Q: What does DFT (r2SCAN) give for Fe9Co2Cu (P4/mmm)?
A: The modulus of rigidity is 73 GPa and the Young's modulus E is 192 GPa.

Q: What does DFT (r2SCAN) give for VMo$_2$B$_4$ (#71)?
A: The modulus of rigidity is 217 GPa and the Young's modulus E is 528 GPa.

Task: estimate the r²SCAN+rVV10 result for NaInTe$_2$ (#166).
Answer: modulus of rigidity 21 GPa and Young's modulus E 53 GPa

Task: estimate the r²SCAN+rVV10 result for Zr$_2$SbSe$_6$ (#162).
Answer: modulus of rigidity 19 GPa and Young's modulus E 47 GPa